Computed values

Calculations on the point defect Sn_P in GaP (gallium monophosphide) (charge 0, spin 1/2, about C1 symmetry, nucleus: P with 4 Ga at 2.34 to 2.37 Å, 3.94 Å from the atom with the most spin) with HSE06 (remark: the isotropic part lacks core polarization) yield an isotropic ³¹P hyperfine coupling a of 31.1 MHz and an axial ³¹P hyperfine coupling b (A∥ = a + 2b) of 18.9 MHz.